With ωB97M-V//r2SCAN+rVV10, we obtain for the reaction [C7H5O2]* + HfCl4 → Cl* + [C7H5O2]HfCl3* at a full inhibitor layer of benzoic acid (bound by PhCOOH + OH* → C7H5O2* + H2O; 5.0 per nm²), less one molecule per cell, on amorphous HfO2 surface bearing 6.7 OH groups per nm² (1.19 nm² surface unit cell) (remark: not checked against measurements; in the adsorbed product the ligand only bridges to the surface; one patch of a glass that a learned potential made; other bonds change too) a ΔE_r for forming the adsorbed products from the non-interacting reactants of -0.61 eV.